Simulation summary

* AsPd₅Y(101) surface (#123), top layer Pd, then Pd and Pd: r2SCAN WF 4.27 eV
* B₂Ir₃Y(101̄0) surface (#191), top layer YIr, then B: r2SCAN WF 4.75 eV
* perovskite-type BRh₃Y(100) surface (#221), top layer Rh₂B, then YRh: r2SCAN WF 5.28 eV
* A15 Mo3Ga (Pm-3n), (211) surface, ending in Mo over MoGa: r2SCAN WF 4.23 eV
* CZn₃Zr₃(100) surface (#227), top layer Zr, then 2 Zn: r2SCAN WF 3.91 eV
* Co₂In₅Zr₄(001) surface (#10), top layer In, then Zr: r2SCAN WF 3.97 eV
* NbPd3Zn2 (P4/mmm), (100) surface, ending in 3 Pd over NbZn2: r2SCAN WF 4.40 eV
* Ba15SrCa4 (P4/mmm), (001) surface, ending in 2 Ba over BaCa, 2 Ba and BaCa: r2SCAN WF 2.35 eV